Simulation summary

Q: What does ωB97M-V//r2SCAN+rVV10 give for the reaction O-H* + O-HfCl3* → (O)2HfCl2* + HCl (later ligand exchange; following O-H* + HfCl4 → O-HfCl3* + HCl; the grafted Hf is bonded to two O and one OH of the surface) on hydroxylated monoclinic ZrO2(-111), with 4.5 bridging OH per nm² (1.33 nm² cell) (remark: r2SCAN+rVV10 missed its lab check on barriers; the saddle may be that of another motion)?
A: The activation barrier is 1.70 eV, the E_b,rev referenced to the adsorbed products is -0.02 eV and the overall activation energy, largest rise from any state to a later one, with desorption included is 2.27 eV.

Q: What does HSE06-D3(BJ)//r2SCAN+rVV10 give for the reaction Cl* + H* → HCl(g) (recombinative desorption) at neighbouring atoms of two dimers in one row (Si-Cl and Ge-H) on otherwise clean Si0.75Ge0.25(001)-2×1, strained to the lattice of Si (−1.0%) (2.36 nm² cell) (remark: r2SCAN+rVV10 missed its lab check on barriers; no saddle was found; one random arrangement of the alloy)?
A: The activation barrier is 2.10 eV.

Task: estimate the HSE06-D3(BJ)//r2SCAN+rVV10 result for the ligand transfer F* + SiCl3(CH3) → Cl* + SiFCl2(CH3), which hands Cl to a top Al atom (originally bonded to 6 F) on α-AlF3(01-12), six-coordinated site (1.92 nm² cell) (remark: r2SCAN+rVV10 missed its lab check on barriers; a higher saddle may lie on the way; the barrier may be largely the molecule's release from another site; the saddle may be that of another motion).
Answer: intrinsic barrier from the adsorbed state 0.73 eV, energy of the transition state relative to the isolated reactants -0.07 eV, reverse barrier height referenced to the adsorbed products 1.31 eV and overall energy barrier, desorption included (largest energy rise from any state to any later state) 1.21 eV

Task: estimate the r2SCAN+rVV10 result for the reaction O-[C3H9Si]* + Ru(EtCp)2 → O-Ru(EtCp)* + [C3H9Si]EtCp (Ru(EtCp)2 = bis(ethylcyclopentadienyl)ruthenium) at a full inhibitor layer of (dimethylamino)trimethylsilane (bound by SiMe3(NMe2) + H* → SiC3H9* + C2H7N; 3.4 per nm²) on Si(100)-(2×1) with one Si–OH and one Si–H per dimer and all Si–OH sites along the same edge of the row (1.18 nm² cell) (remark: not checked against measurements; crowded by its periodic images; from a constrained structure, not a true saddle).
Answer: transition-state energy relative to the adsorbed state 6.78 eV